r2SCAN on r2SCAN+rVV10 geometries gives an isolated slab with 6 metal-atom layers built from bulk ferroelectric Pca21 Hf0.5Zr0.5O2 in the (001) orientation (polar axis c, Hf and Zr in alternate planes, with 1 × (O replaced by NH) on each face per 26 Å² cell, faces named by its polarization as cut) (remark: not checked against measurements; the film left that phase as it relaxed, and what it became depends on the search) an excess energy normalised to surface area, averaged over both sides, taking the crystal and free NH3 and H2O at 0 K as zero of 2.179 J m⁻² and an E_rel w.r.t. bulk monoclinic P21/c, NH3(g) and H2O(g) at 0 K of 654.8 meV per cation.
PBEsol on r2SCAN+rVV10 geometries gives a T-phase (P42/nmc) HfO2 (001) film with 8 layers of metal ions and vacuum on both sides (indexed on a 3.6 × 3.6 × 5.2 Å cell, with 2 × (O replaced by 2 F) on each face per 25 Å² cell) (remark: not checked against measurements; the film left that phase as it relaxed, and what it became depends on the search) an excess energy normalised to surface area, averaged over both sides, taking the crystal and free HF and H2O at 0 K as zero of -1.179 J m⁻², an E_rel w.r.t. bulk monoclinic P21/c, HF(g) and H2O(g) at 0 K of -99.0 meV per cation, a reaction energy relative to the bare film per O replaced by 2 F, consuming HF and releasing H2O (negative if favorable) of -2.083 eV and a magnitude of the vacuum-level step across the film of 0.00 eV.
PBEsol on r2SCAN+rVV10 geometries predicts that an isolated slab with 5 metal-atom layers built from bulk ferroelectric Pca21 ZrO2 in the (111) orientation (polar axis c, with 4 H2O taken up on each face per 46 Å² cell) (remark: not checked against measurements; includes the effect of the field from its faces' net charge) has a surface excess energy per unit area relative to the parent crystal and gaseous H2O at 0 K, averaged over both sides of -0.279 J m⁻² and an energy measured from the monoclinic (P21/c) bulk and a reservoir of free H2O at 0 K of -27.5 meV per cation.